Computed values

## dissociation of adsorbed SiH4 into adsorbed SiH3 and H on Mo(321)
r²SCAN+rVV10//rev-vdW-DF2 results
remark: the same calculation in rev-vdW-DF2 missed its lab check; the path may rise further; it probably has a faster way to split; only an estimate, as no saddle converged; a reactant or product has no intact minimum
energy of the transition state relative to the gas-phase reactant: -2.54 eV

## reaction Ru(C6H6)(chd)* → Ru(chd)* + C6H6* on Ru(0001) precovered with 3.8 NH per nm², 1.59 nm² cell, chd: 1,3-cyclohexadiene
r²SCAN+rVV10//rev-vdW-DF2 results
remark: the same calculation in rev-vdW-DF2 missed its lab check on clean surfaces' barriers; the path may rise further; any barrier to entering the layer is left out; only an estimate, as no saddle converged
energy of the transition state relative to the gas-phase reactant: -0.47 eV

## the reaction SiHCl3* → SiHCl2* + Cl* on Si-terminated Mo3Si(110)
RPBE//rev-vdW-DF2 results
remark: DFT didn't follow the whole path
energy of the transition state relative to the gas-phase reactant: 0.29 eV

## elementary step SiH3OC(CH3)(CHC(CH3)(O))(ads) → acac(ads) + SiH3(ads) on the Co(0001) surface, acac: acetylacetonate
optB88-vdW//rev-vdW-DF2 results
remark: the same calculation in rev-vdW-DF2 missed its lab check; the path may rise further; it probably has a faster way to split; only an estimate, as no saddle converged; further bonds break past the saddle
energy of the transition state relative to the gas-phase reactant: -0.92 eV

## the reaction SiCl3OC(CH3)(CHC(CH3)(O))* → acac* + SiCl3* on Co/Si-terminated CoSi(100), acac: acetylacetonate
r²SCAN+rVV10//rev-vdW-DF2 results
remark: the same calculation in rev-vdW-DF2 missed its lab check; only an estimate, as no saddle converged; the slab's lower magnetic state isn't used
energy of the transition state relative to the gas-phase reactant: -1.57 eV

## Cl loss from adsorbed SiCl4 to give SiCl3* and Cl* on the Ni/Si termination of NiSi(111) in the presence of preadsorbed Si (2.6 atoms nm⁻²), 1.16 nm² cell
RPBE//rev-vdW-DF2 results
energy of the transition state relative to the gas-phase reactant: 1.11 eV

## surface reaction SiHCl3_ad → SiCl3_ad + H_ad on Si-terminated CoSi2(111) in the presence of 9.0 coadsorbed Cl per nm², 1.12 nm² cell
rev-vdW-DF2 results
remark: this method missed its lab check on clean surfaces' barriers; the barrier may be too high, as the path starts above the reactants' lowest state; the surface itself rearranges; the layer rearranges into a higher form than its reference, and a lower one may exist; may include a further rebuilding of the surface
energy of the transition state relative to the gas-phase reactant: 2.37 eV
energy of the transition state less that on the clean surface, both relative to the gas: 2.15 eV

## reaction Al(CH3)3* → Al(CH3)2* + CH3* on Al/Sc-terminated Al3Sc(111) precovered with 8.6 Cl per nm², 1.16 nm² cell
RPBE//rev-vdW-DF2 results
energy of the transition state relative to the gas-phase reactant: 2.16 eV

## the reaction Al(CH3CH(CH2)CH3)2Cl* → Al(CH3CH(CH2)CH3)2* + Cl* on Al/Ir-terminated IrAl(110)
optB88-vdW//rev-vdW-DF2 results
remark: the same calculation in rev-vdW-DF2 missed its lab check; the saddle has no imaginary mode on a rigid slab; the saddle is mainly another motion than the bond's breaking
energy of the transition state relative to the gas-phase reactant: -2.07 eV

## HCN* → CN* + H* on the Si/Ti-terminated C54-TiSi2(131) surface (lattice parameters a < b < c)
rev-vdW-DF2 results
remark: this method missed its lab check
energy of the transition state relative to the gas-phase reactant: -1.38 eV

## reaction Al(CH3CH(CH2)CH3)2(CH3)* → Al(CH3CH(CH2)CH3)(CH3)* + CH3CH(CH2)CH3* on Al-terminated Al3Ta(110)
optB88-vdW//rev-vdW-DF2 results
remark: the same calculation in rev-vdW-DF2 missed its lab check; the saddle has no imaginary mode on a rigid slab; the path may not begin at the reactant's pose
energy of the transition state relative to the gas-phase reactant: -1.19 eV

## surface dissociation step O2(ad) → 2 O(ad) on iridium(111) with a pre-existing oxygen coverage of 9.7 atoms per nm², 1.03 nm² cell
RPBE//rev-vdW-DF2 results
remark: the barrier may be too high, as the path starts above the reactants' lowest state; the layer rearranges into a higher form than its reference, and a lower one may exist; the search may have missed a lower arrangement of the layer; any barrier to entering the layer is left out
energy of the transition state relative to the gas-phase reactant: 0.79 eV

## reaction Al(CH3CH(CH2)CH3)3* → Al(CH3CH(CH2)CH3)2* + CH3CH(CH2)CH3* on Al-terminated Al3Ti(110)
RPBE//rev-vdW-DF2 results
energy of the transition state relative to the gas-phase reactant: 0.67 eV

## scission of surface-bound RhCl(PF3)2 into surface-bound RhCl(PF3) and PF3 on Rh(111) predosed with H to 5.1 atoms/nm², 1.57 nm² cell
RPBE//rev-vdW-DF2 results
energy of the transition state relative to the gas-phase reactant: -1.08 eV
energy of the transition state less that on the clean surface, both relative to the gas: 0.32 eV

## MoO2I2_ads → MoO2I_ads + I_ads on silicon-terminated tetragonal MoSi2(112)
optB88-vdW//rev-vdW-DF2 results
remark: the same calculation in rev-vdW-DF2 missed its lab check; the barrier may be too low, as DFT didn't follow the whole path
energy of the transition state relative to the gas-phase reactant: -3.19 eV

## H elimination from cyclo[CH2CH2CH2CH2CH2CH2CH2CH2]* to give cyclo[CH2CH2CH2CH2CH2CH2CH2CH]* + H* on the Si-terminated (011) face of PtSi (b < a < c)
RPBE//rev-vdW-DF2 results
energy of the transition state relative to the gas-phase reactant: 1.78 eV

## the reaction CH3OH* → CH3* + OH* on Sc/Si-terminated ScSi(010) (axes c < a < b)
RPBE//rev-vdW-DF2 results
energy of the transition state relative to the gas-phase reactant: 0.47 eV

## reaction cyclo[CH(CH2CH3)CH2CH2CH2CH2]* → cyclo[C(CH2CH3)CH2CH2CH2CH2]* + H* on Al-terminated RuAl(100)
RPBE//rev-vdW-DF2 results
energy of the transition state relative to the gas-phase reactant: 2.16 eV

## surface reaction Si3H8* → SiH3SiH2SiH2* + H* on the Ni-terminated δ-Ni2Si(100) surface (axes b < a < c)
RPBE//rev-vdW-DF2 results
remark: the barrier may be too low, as DFT didn't follow the whole path; it probably has a faster way to split
energy of the transition state relative to the gas-phase reactant: -2.19 eV

## reaction Cu(hfac)2* → Cu(CF3C(O)CC(CF3)O)(hfac)* + H* on Al-terminated θ-CuAl2(001) precovered with 3.8 CH3 per nm², 1.83 nm² cell, hfac: hexafluoroacetylacetonate
rev-vdW-DF2 results
remark: this method missed its lab check on clean surfaces' barriers; the surface itself rearranges; the search may have missed a lower arrangement of the layer
energy of the transition state relative to the gas-phase reactant: -3.20 eV

## the reaction SiF2(CH3)2* → SiF2CH3* + CH3* on W(110)
RPBE//rev-vdW-DF2 results
remark: the saddle is mainly another motion than the bond's breaking
energy of the transition state relative to the gas-phase reactant: 1.35 eV

## Br atom transfer from adsorbed SiBr3I to the Si-terminated NbSi2(10-12) surface, leaving SiBr2I*
RPBE//rev-vdW-DF2 results
remark: only an estimate, as no saddle converged
energy of the transition state relative to the gas-phase reactant: 0.81 eV

## conversion of the SiCl3OC(CH3)(CHC(CH3)(O)) adsorbate to acetylacetonate and SiCl3 adspecies at the Si-terminated (111) face of NiSi2, acac: acetylacetonate
rev-vdW-DF2 results
remark: this method missed its lab check; only an estimate, as no saddle converged
energy of the transition state relative to the gas-phase reactant: -0.47 eV

## reaction CO2* → CO* + O* on Al/Ni-terminated NiAl(110) precovered with 4.3 CO per nm², 0.94 nm² cell
r²SCAN+rVV10//rev-vdW-DF2 results
remark: the same calculation in rev-vdW-DF2 missed its lab check on clean surfaces' barriers; any barrier to entering the layer is left out; the saddle is mainly another motion than the bond's breaking
energy of the transition state relative to the gas-phase reactant: -0.39 eV